Calculations on FrCuAu2S2 (francium copper gold sulfide) (space group C2/m, monoclinic) with r2SCAN + SOC yield a valence spin splitting of 0.00 meV, a valence spin splitting coefficient α of 0.00 eV Å, a conduction spin splitting of 0.00 meV and a conduction spin splitting coefficient α of 0.00 eV Å.
Calculations on intermetallic Ba3Ru2Sn7 (space group Cmmm, orthorhombic) with r2SCAN meta-GGA yield a width of hyperbolic range of 0.00 eV and a mean interband ε2 from 800 to 2500 nm of 40.
With r2SCAN meta-GGA, we obtain for NaCu4(AsO4)3 (space group C2/c) a gap slope with pressure of -63.5 meV/GPa, a calculated gap slope with log volume of 4.41 eV, a calculated least direct gap slope with log volume of 4.39 eV, a log moment slope with log volume of 0.02 and a hydrostatic bulk modulus of 69.4 GPa.
Calculations on Pa2OBr8 (space group Immm, orthorhombic) with r2SCAN+rVV10 yield an electron effective mass of 30.00 m_e.
Calculations on Cr4InAlC2 (chromium indium aluminum carbide) (space group P-6m2, hexagonal) with r2SCAN meta-GGA yield an absorption of a small sphere in water (400 to 700 nm) of 13 μm²/μm³ and an absorption of a small sphere in water (700 to 1350 nm) of 4.7 μm²/μm³.
With r2SCAN shifted to the HSE06 gap, we obtain for Ac2ZrN2S2 (space group I4/mmm, tetragonal) a refractive index at 589 nm (across c) of 2.87 and a refractive index at 589 nm (along c) of 2.79.
Calculations on CoNiAs4 (cobalt nickel arsenide) (space group P2/m, monoclinic) with r2SCAN meta-GGA yield a plasma frequency of 3.55 eV, a rms Fermi velocity of 6.18 ×10⁵ m/s, a resistivity times mean free path of 24.7 ×10⁻¹⁶ Ω m², a lowest plasma frequency of 2.62 eV, a highest plasma frequency of 4.68 eV and a resistivity times mean free path along best axis of 14.7 ×10⁻¹⁶ Ω m².
Calculations on LaHfCu10 (space group Pmmm) with r2SCAN meta-GGA yield a states at the Fermi level per eV per atom of its element (La 5d) of 1.21, a states at the Fermi level per eV per atom of its element (La 4f) of 0.11, a states at the Fermi level per eV per atom of its element (Hf 5d) of 1.77 and a states at the Fermi level per eV per atom of its element (Cu 3d) of 0.16.
With r2SCAN meta-GGA, we obtain for intermetallic La2Ir2Cu (space group Immm, orthorhombic) an elastic constant (C44) of 10.3 GPa, an elastic constant (C55) of 15.9 GPa and an elastic constant (C66) of 24.2 GPa.
Calculations on Mn2Ge (manganese germanide) (space group Pnma, orthorhombic) with r2SCAN meta-GGA yield a mean Bader basin volume (Mn) of 12.8 Å³ and a mean Bader basin volume (Ge) of 19.4 Å³.
Calculations on MgCu2-type YbPt2 with r2SCAN meta-GGA yield a shear modulus of 72.8 GPa, a Young's modulus of 190 GPa, a Poisson ratio of 0.31, a density of 16.9 g/cm³, a hydrostatic bulk modulus of 163 GPa and a universal anisotropy index of 0.23.
With r2SCAN+rVV10, we obtain for ReS2O9Cl (space group P-1, triclinic) an energy above hull of 0.0 meV/atom, a cohesive energy of 4.49 eV/atom, a density of 3.72 g/cm³ and a formation energy with spin-orbit coupling of -1.316 eV/atom.
With r2SCAN meta-GGA, we obtain for MgMn2Ni9 (space group P4/mmm) a mean Bader charge (Mg) of 1.59 e, a mean Bader charge (Mn) of 0.68 e and a mean Bader charge (Ni) of -0.33 e.
With r2SCAN+rVV10, we obtain for Cs2Sr3I8 (cesium strontium iodide) (space group C2/m, monoclinic) a field gradient Vzz (Cs) of -3.91 ×10²¹ V/m², a field gradient's asymmetry (Cs) of 0.18, a quadrupole coupling size (Cs) of 0.325 MHz and a highest NQR line (Cs) of 0.069 MHz.
With HSE06 hybrid DFT, we obtain for Sr3Fe2TeO9 (space group P-3c1, trigonal) a sizes of the largest moments within atomic spheres (Fe) of 3.89 μB.
With r2SCAN meta-GGA, we obtain for intermetallic Ta2MnFe3 (space group R-3m, rhombohedral) a volume of 13 Å³/atom.
With r2SCAN+rVV10, we obtain for Ba3TaAs3O (space group Pnma) an electrons per atom (filled shells, Ba 5p) of 6.0, a band centre from the valence band top (filled shells, Ba 5p) of -12.88 eV, an electrons per atom (filled shells, Ta 5d) of 3.5, a band centre from the valence band top (filled shells, Ta 5d) of -2.61 eV, an electrons per atom (filled shells, As 4s) of 1.7 and a band centre from the valence band top (filled shells, As 4s) of -9.40 eV.
Calculations on PdRuO4 (palladium ruthenium oxide) (space group P21/c, monoclinic) with r2SCAN meta-GGA yield an electron mass (along b) of 1.9 m_e, an electron mass (at 4° from c) of 1.9 m_e and an electron mass (at 4° from the normal to the bc plane) of 2.1 m_e.
Calculations on Sc4As2SeS (space group P2/m, monoclinic) with r2SCAN meta-GGA yield a colour CIELAB (L*) of 60, a colour CIELAB (a*) of -1, a colour CIELAB (b*) of -6 and a colour CIELAB (C*) of 6.
With GW (G₀W₀@r2SCAN), we obtain for SrCaSn2O6 (strontium calcium tin oxide) (space group Pmn21, orthorhombic) a calculated band gap of 4.4 eV.
With r2SCAN meta-GGA, we obtain for intermetallic NiRhPd (space group I4mm, tetragonal) a plasma frequency of 6.52 eV, a rms Fermi velocity of 4.85 ×10⁵ m/s, a resistivity times mean free path of 6.71 ×10⁻¹⁶ Ω m², a lowest plasma frequency of 5.60 eV, a highest plasma frequency of 6.94 eV and a resistivity times mean free path along best axis of 5.64 ×10⁻¹⁶ Ω m².
With r2SCAN meta-GGA, we obtain for intermetallic Ca3Mg3Ga8 (space group Immm, orthorhombic) a resistivity times mean free path along worst axis of 36.4 ×10⁻¹⁶ Ω m².
With r2SCAN meta-GGA, we obtain for intermetallic Pd8AgSn2 (space group Immm, orthorhombic) a reflectance (450 nm) of 56 %, a reflectance (550 nm) of 60 %, a reflectance (633 nm) of 63 % and a reflectance (650 nm) of 63 %.
Calculations on intermetallic NbRhIrIn (space group I-4m2, tetragonal) with r2SCAN meta-GGA yield a mean interband ε2 from 800 to 2500 nm of 31.